Computed values

hydroxylated α-Al2O3(0001), with 15.3 bridging OH per nm², reaction O-H* + Al2Me6 → O-Al2Me5* + CH4 (first ligand exchange), 1.37 nm² cell by r2SCAN+rVV10 (remark: not checked against measurements) => ΔE_rxn (separated reactants → separated products) -2.23 eV, energy of reaction ΔEr at the most favourable site studied (reactants and products both separated) -2.37 eV, relative energy of the adsorbed product state before desorption (separated reactants = 0) -2.47 eV, E_des of the gas-phase product 0.24 eV